First-principles data

orthorhombic CdSnAsP (I2_12_12_1, orthorhombic), O on the P site (O_{P}); HSE06 hybrid DFT; E(0/+1) - E_VBM: 0.75 eV; E_CBM - E(0/+1): 0.00 eV